Simulation summary

* rutile VO2, (100) slab, 6.8 Å film: vdW-DF2 net moment 0.33 μB/atom
* B3PN2, 2D sheet: DFT-PBEsol (remark: doubtful: the cell and its end members may not have kept one structure) energy of mixing from BN and BP as such sheets 265.3 meV/atom
* PbSn3O4 in Amm2: DFT (LDA) energy of formation -1.36 eV/atom
* Al6NbTi in No. 65, neutral Al_{Ti}, 32-atom cell: DFT-PBEsol density of states within about 0.4 eV of the Fermi level 0.317 states/eV per atom
* B4AlSb2As3 in Imm2: PET-OMAD-S (machine-learned potential) volume 16.9 Å³/atom
* Ba3Sr in Fm-3m, (110) surface, 6.8 Å film: DFT-PBEsol mean distance to the nearest neighbour 4.035 Å, distance between the film's outermost nuclei 3.427 Å, shortest distance between two atoms 4.006 Å
* A15 Ti3Ir in Pm-3n, Pt substituting for Ir, 1 in 8: LAK density of states within about 0.4 eV of the Fermi level 1.101 states/eV per atom
* SnInCu2Au2 in No. 107, (100) slab, 8.0 Å film: DFT-PBE (remark: doubtful: it includes the strain energy of another functional's geometry) surface energy 0.76 J/m2
* Sn2S3Se in No. 8, 2D sheet, 1 layer: DFT (LDA) (remark: doubtful: it includes the strain energy of another functional's geometry) energy of formation -0.42 eV/atom
* Mn3Al in Fm-3m, (110) surface, 6.1 Å film: DFT-PBE (remark: not the ground state; doubtful: the cells may be in different spin or electronic states, so their differences needn't come from the stated change) net moment 0.88 μB/atom
* Co2RhRu in No. 123: MACE-MPA-0 (machine-learned potential) volume 12.6 Å³/atom
* Sn2SSe in No. 11: LAK (remark: doubtful: it includes the strain energy of another functional's geometry) energy of formation -0.41 eV/atom
* CdZn2Mg3S3Se3 in No. 157: DFT-PBEsol mean electron mass 0.15 m_e
* CO2 in Ima2, P substituting for O (site 2 of 3), 4.17% P: DFT (LDA) computed widest gap near the Fermi level 3.140 eV, computed gap between filled and empty levels 0.999 eV
* SnGeSb4Te8, Pb_{Sb} (site 3 of 4) in a sheet, 25% Pb: DFT (LDA) lattice constant a 4.184 Å, lattice constant b 7.298 Å, height between the outermost atoms 11.11 Å, mean distance from the doped site to its 6 nearest neighbours 3.153 Å, change in area per atom -0.301 %
* FeMnSSe in R3m, (11-20) surface, 7.0 Å film: DFT (LDA) (remark: doubtful) work function 4.91 eV
* GeSiCSn in No. 156, (11-20) slab, 7.4 Å film: DFT-PBEsol electron affinity 4.34 eV
* Zn3Mg3SSe5 in No. 8: PBEsol+D3(BJ) computed smallest direct gap 1.494 eV
* ZnO in F-43m, neutral O vacancy, 32-atom cell: HSE06@PBE computed widest gap near the Fermi level 2.591 eV, computed gap between filled and empty levels 2.591 eV; vs lab value: undoped ZnO (zinc blende, F-43m): band gap 3.27 eV
* Mg2Ge2As3P in No. 5: LAK hole mass (harmonic mean over directions) 0.246 m_e
* Al4TiLa in No. 191: DFT-r2SCAN density of states within about 0.2 eV of the Fermi level 0.574 states/eV per atom
* Sn2Sb2Se5 in No. 8, (010) slab, 5.9 Å film: DFT-PBE mean distance to the nearest neighbour 2.651 Å, distance between the film's outermost nuclei 3.355 Å, shortest distance between two atoms 2.571 Å
* B20 CoSi: DFT-PBE lattice constant a 4.431 Å; vs lab value: a = 4.444 Å (B20)
* vacancy-ordered double perovskite SnCs2I6, neutral Cs_{i}, 36-atom cell, from the pure elements: r2SCAN+D3(BJ) (remark: doubtful: it includes the strain energy of another functional's geometry) defect formation energy -2.12 eV